Computed values

compound; symmetry; system; theory; remark; result
Ag3Au4La2; Fmmm; (001) slab, 21.7-Å-thick slab; BEEF-vdW; -; density of states within about 0.2 eV of the Fermi level 0.559 states/eV per atom
NbRuO4; P-421m; -; DFT (r2SCAN); -; "lattice constant a 4.789 Å; lattice constant c 5.791 Å"
Rh2O3(II)-type iron(III) oxide; -; Ni_Fe center, 1 out of 16; DFT (r2SCAN); doubtful: the moment doesn't fit the electron count, so bands are partly filled on this k-mesh; "net spin moment of the cell 56.16 μB; largest spin moment on one atom 3.991 μB"
PtRh2; P-3m1; -; DFT (r2SCAN); -; "lattice constant a 2.722 Å; lattice constant c 6.671 Å"
Ni2VGe; -; slab model of the (010) surface, about 8 Å thick, orientation given in the ordered crystal's axes, with palladium in place of the outermost nickel; LDA (VWN); -; density of states within about 0.2 eV of the Fermi level 0.773 states/eV per atom
ordered In0.5Ga1.5NAs; Cmm2; V_Ga[0] center (site 2 of 2), 32-atom supercell; r2SCAN+SOC; -; density of states within about 0.4 eV of the Fermi level 0.174 states/eV per atom
RbCaCl3; P4/mbm; (100) surface, 3.7 Å film; HSE12; doubtful: it includes the strain energy of another functional's geometry; surface energy 0.27 J/m²
Al11Ti5; Pmm2; Zn_Al center (site 2 of 11), doped with 4.55% zinc; DFT-PBEsol; -; density of states within about 0.4 eV of the Fermi level 0.723 states/eV per atom
SnZr4Se5Te5; P3m1; Sn_Te[0] center (site 4 of 5), 45-atom supercell; r2SCAN+D3(BJ); -; "mean outward shift of the defect site's first shell of neighbours 0.018 Å; largest shift of a host atom 0.040 Å"
GaCo3Sc4; P4/mmm; V_Co[0] center (site 1 of 2), 32-atom cell, μi = μi(pure element); DFT (r2SCAN); doubtful; defect formation energy 1.42 eV
Fe6BGe2; P-62m; neutral Fe vacancy (13-fold site), 27-atom cell, from the pure elements; DFT (r2SCAN); doubtful: it includes the strain energy of another functional's geometry; defect formation energy 0.78 eV
SnCo8; I4/mmm; -; MACE-MPA-0 (machine-learned potential); -; volume 11.9 Å³ per atom